Computed values

Fe on Ti's site in anatase TiO2 (I41/amd) (net spin 5 μB at charge -1 and 4 μB at charge -2) was studied in DD-r2SCAN, where its mass-weighted displacement ΔQ between the charge states (-1/-2) equals 0.86 amu^½ Å and its largest displacement of an atom between the charge states (-1/-2) equals 0.06 Å.
The recoil ejection of Br from the surface of Br-modified Al(110) (8.9 Br nm⁻² added to the bare surface) (kick along the outward normal to the Br atom, which has 1 Br-Al bond to the surface and is outermost, 0.90 nm² cell at 0 K) was studied in r2SCAN molecular dynamics (remark: this method missed its lab check on differences between elements' cohesive energies; from the kinematics of one elastic head-on hit from behind, so not a sputtering threshold), where its minimum He ion energy to give the threshold recoil equals 14.5 eV, its minimum Ne ion energy to give the threshold recoil equals 4.09 eV, its minimum Ar ion energy to give the threshold recoil equals 2.97 eV, its minimum Kr ion energy to give the threshold recoil equals 2.64 eV, its minimum Xe ion energy to give the threshold recoil equals 2.80 eV and its minimum electron energy to give the threshold recoil equals 88.4 keV.